Simulation summary

Y2CoNi4Si3 (P-4m2, #115), -2% uniaxial strain along [100] by r2SCAN => R at 589 nm 55.45 %, refractive index at a wavelength of 589 nm 2.546, imaginary part of the refractive index at 589 nm 3.207, refractive index at a wavelength of 193 nm 1.824, imaginary part of the refractive index at 193 nm 1.756